Calculated properties

Ti2CSn MAX phase [P63/mmc], -2% uniaxial strain along [0001] | PBEsol | resistivity from phonons at 300 K (in the basal plane): 10.47 μΩ cm | electron-phonon coupling constant λ: 0.241 | electrons' mean free path at 300 K: 10.80 nm
cubic Mo [Im3̄m], +3% [111] uniaxial strain | PBEsol | resistivity from phonons at 300 K (in the basal plane): 5.586 μΩ cm | resistivity from phonons at 300 K (along c): 5.572 μΩ cm | electron-phonon coupling constant λ: 0.441 | electrons' mean free path at 300 K: 12.23 nm [measured: Mo (bcc, Im-3m): electron–phonon coupling constant = 0.41 (by McMillan's formula, Coulomb pseudopotential taken as 0.13); unstrained Mo (Im-3m): resistivity = 5.2 μΩ cm (293 K), resistivity = 5.2 μΩ cm (bulk)]
InTi₂C MAX phase, at 10 gigapascals | r2SCAN | resistivity from phonons at 300 K (in the basal plane): 7.361 μΩ cm | resistivity from phonons at 300 K (along c): 33.40 μΩ cm | electron-phonon coupling constant λ: 0.127 | electrons' mean free path at 300 K: 20.08 nm [measured: InTi2C (P63/mmc) at ambient pressure: resistivity = 20 μΩ cm (300 K)]
hcp Sr [P6₃/mmc] | PBEsol (remark: doubtful: the result may have an error that comes from the set-up or the analysis) | resistivity from phonons at 300 K (in the basal plane): 29.41 μΩ cm | resistivity from phonons at 300 K (along c): 18.72 μΩ cm [measured: Sr (Fm-3m): resistivity = 13.4 μΩ cm (298 K); Sr (fcc, Fm-3m): resistivity = 13.4 μΩ cm (293 K)]